First-principles data

r2SCAN on HSE06 geometries gives an interstitial hydrogen atom paired with titanium at the gallium position in beta-Ga$_2$O$_3$ (charge +1, spin 1/2, on the Ga site with 6 O at a mean 2.00 Å, about C1 symmetry, nucleus: Ti with 6 O at 1.95 to 2.21 Å, part of the defect and with the most spin) (remark: not checked against measurements) a ⁴⁷Ti quadrupolar coupling constant of -30.3 MHz.